Calculated properties

Calculations on C4 Mo1 V3 (Pm-3m) with GGA-PBE yield a mean atomic volume of 9 Å^3/atom.
Calculations on Li3Sc(BO3)2 (P21/c) with r2SCAN+rVV10 yield a net spin moment of 0.0 μB per atom.
With r²SCAN, we obtain for O13 Pu4 Rb3 (I4/mmm) a mean atomic volume of 16 Å^3/atom.
With r²SCAN, we obtain for B3 Be1 Gd1 Ru1 (Cmmm) a shear elastic modulus of 152.9 GPa and a Young's modulus (Y) of 361 GPa.
With a learned potential, harmonic, on a structure that the potential relaxed and DFT didn't, we obtain for Rb1 S2 Y1 (R3m) a lowest Γ-point optical phonon frequency from a machine-learned potential (negative if imaginary) of 77 cm-1, a highest zone-centre mode wavenumber from an ML force field neglecting LO/TO splitting of 281 cm-1, a lowest phonon frequency at cell-doubling wavevectors from a machine-learning potential (negative if imaginary) of 43 cm-1, a wavenumber of the largest imaginary mode from a machine-learned force field (written as negative, 0 if absent) of 0 cm-1, a MLIP maximum phonon frequency of 329 cm-1 and an average phonon frequency from a machine-learning interatomic potential of 171 cm-1.
With HSE, we obtain for BaSrHf2O6 (I-42m) a computed direct band gap of 5.50 eV.
With r2SCAN+rVV10, we obtain for H6 I2 N2 Ni1 (Imm2) an E_f of -0.4 eV atom⁻¹. In the lab, H6 I2 N2 Ni1 (phase not stated) shows a formation enthalpy of -350 kJ/mol (single crystal).
Calculations on Fe1 Mn3 Zr2 (P6_3/mmc) with r²SCAN yield an E_f of -0.1 eV atom⁻¹.
Calculations on C1 F1 N1 Si2 (P3m1) with r2SCAN+rVV10 yield a net spin moment of 0.0 μB per atom.
Calculations on Cu1 O3 Rb3 (P6_3/m) with r²SCAN (remark: the magnetic order is undecided) yield a largest local moment of 0.77 μ_B, a Js of 0.15 T and a min(E_non-FM) − EFM of 0.0 meV per magnetic atom.
With r²SCAN, we obtain for C1 Cu1 O5 Sr2 (P-42_1m) a density of 4.80 g/cm^3, a signed distance to the hull of all other phases (positive above) of 30 meV/atom and a cohesive energy Ec of 5.46 eV atom⁻¹.
With r²SCAN, we obtain for C5 Sc1 Ta1 Ti3 (R3m) an E_f of -0.9 eV atom⁻¹.